DFT results

scission of surface-bound Mo(PF3)2 into surface-bound Mo(PF3) and PF3 on Mo(110) by harmonic transition-state theory on optB88-vdW//rev-vdW-DF2 (remark: the same calculation in rev-vdW-DF2 missed its lab check on barriers; only an estimate, as no saddle converged) → log10(k_f/s⁻¹) at 200 °C 8.3, log10(k_f/s⁻¹) at 300 °C 9.0, log10(k_f/s⁻¹) at 400 °C 9.5, base-10 logarithm of the per-site reverse rate constant in s⁻¹ at 300 °C and unit coverages 12.1